DFT results

When Si: silicon with 3 B added and 1 Si removed, in charge state −1, structure 9d70fd is calculated with PBEsol, the energy from the start is 0.64 eV.